1. tetragonal AgIn₅Te₈(001) surface in P4̄2m, #111: r2SCAN+rVV10 surface energy 0.28 J/m2
2. monoclinic LiCo₃Ni₄Si₁₄(301̄) surface in C2/m, #12, no spin: r2SCAN surface energy 1.42 J/m2
3. cubic ScIr₃B(100) surface in Pm3̄m, #221: r2SCAN+rVV10 surface energy 2.48 J/m2
4. hexagonal Nb₄BAs₃(101̄3) surface in P6₃/mmc, #194: PBEsol surface energy 2.42 J/m2
5. tetragonal CuTcO₄(101) surface in I4̄, #82: r2SCAN+U (remark: may be polar) surface energy 0.26 J/m2
6. TiTa4N6 in P6322, (11-20) surface: r2SCAN surface energy 2.41 J/m2
7. tetragonal Cd₂PCl(110) surface in I4̄2d, #122: r2SCAN+rVV10 surface energy 0.45 J/m2
8. monoclinic SrSc₂Se₄(111) surface in P2/m, #10: r2SCAN+rVV10 surface energy 0.49 J/m2
9. GeO2 in I41/amd, (101) surface: r2SCAN surface energy 0.94 J/m2
10. tetragonal AgMn₂InSe₄(102) surface in I4̄, #82: r2SCAN+rVV10 surface energy 0.55 J/m2
11. cubic GeMo₄Se₈(511) surface in F4̄3m, #216: r2SCAN+rVV10 surface energy 0.73 J/m2
12. tetragonal ordered In₂.₅Ga₀.₅Pb₂(101) surface in P4/m, #83: r2SCAN surface energy 0.36 J/m2
13. monoclinic Se₅S(010) surface in C2/c, #15: r2SCAN+rVV10 surface energy 0.16 J/m2
14. BaLaSn2O6 in R32, (10-11) surface: r2SCAN+rVV10 (remark: perhaps lowered by a distortion) surface energy 0.28 J/m2
15. monoclinic PbGe₅O₁₂(011) surface in P2, #3: r2SCAN surface energy 1.20 J/m2
16. rhombohedral Au₆SnGe₃Si₆P₁₂(325̄1) surface in R3m, #160: r2SCAN (remark: perhaps lowered by a distortion) surface energy 0.94 J/m2